First-principles data

TiBi2AlO6 in R3 (+0.75% shear strain between [11-20] and [0001]) was studied in PBEsol, where its average nearest-neighbor distance equals 2.005 angstrom, its d_min(Bi–first shell) equals 2.352 angstrom and its longest Bi bond length in the first coordination shell equals 2.501 angstrom.

monoclinic GaAlO3 (+2.25% [001]/[010] shear strain) was studied in LDA, where its average nearest-neighbor distance equals 1.832 angstrom, its d_min(Al–first shell) equals 1.841 angstrom and its longest Al bond length in the first coordination shell equals 2.006 angstrom.

ordered Sn0.25Si0.75 in P-4m2, no. 115 (+2.4% [001]/[100] shear strain) was studied in PBEsol, where its average nearest-neighbor distance equals 2.424 angstrom, its d_min(Si–first shell) equals 2.379 angstrom and its longest Si bond length in the first coordination shell equals 2.567 angstrom.

SbB5P6 in Amm2 (on the lattice of AlB5P6) was studied in PBE+D3(BJ), where its average nearest-neighbor distance equals 1.876 angstrom and its mean distance d_avg of the 3 nearest atoms from the Sb site equals 2.288 angstrom.

Within PBE, MnGeO4 in Cmmm (+1.5% shear strain between [001] and [010]) is found to have an average nearest-neighbor distance of 1.889 angstrom, a d_min(O–first shell) of 1.885 angstrom and a longest O bond length in the first coordination shell of 1.953 angstrom.

Within PBE+D3(BJ), antimony(III) sulfide in R-3m, no. 166 (+1% equibiaxial strain in (0001), other strain components zero) is found to have an average nearest-neighbor distance of 2.715 angstrom, a d_min(Sb–first shell) of 2.674 angstrom and a longest Sb bond length in the first coordination shell of 2.880 angstrom.

Within PBE, AlGa3O6 in R3 (+2% biaxial strain in the (0001) plane, other dimensions held) is found to have an average nearest-neighbor distance of 1.955 angstrom, a d_min(Al–first shell) of 1.927 angstrom and a longest Al bond length in the first coordination shell of 2.010 angstrom.

MgSn4O5 in R3m, no. 160 (constrained to the MgZn4O5 lattice) was studied in PBE, where its average nearest-neighbor distance equals 2.049 angstrom and its mean distance d_avg of the 4 nearest atoms from the Sn site equals 2.179 angstrom.

Within PBEsol, ScVZn2 in P4/mmm (+1.2% shear strain between [100] and [001]) is found to have an average nearest-neighbor distance of 2.680 angstrom, a d_min(V–first shell) of 2.631 angstrom and a longest V bond length in the first coordination shell of 2.649 angstrom.

HfPd5 in F-43m, no. 216 (constrained to the HfNi5 lattice) was studied in PBE, where its average nearest-neighbor distance equals 2.492 angstrom and its mean first-shell distance at the Pd site equals 2.535 angstrom.

Within PBE, Zr3WRu2Si3 in Amm2, no. 38 (+3% equibiaxial strain in (001), other strain components zero) is found to have an average nearest-neighbor distance of 2.640 angstrom, a d_min(Ru–first shell) of 2.497 angstrom and a longest Ru bond length in the first coordination shell of 3.105 angstrom.

Within LDA, dichromium trisulfide in R-3, no. 148 (uniaxial ε_[0001] = +2.4%, ε⊥ = 0) is found to have an average nearest-neighbor distance of 2.317 angstrom, a d_min(Cr–first shell) of 2.314 angstrom and a longest Cr bond length in the first coordination shell of 2.340 angstrom.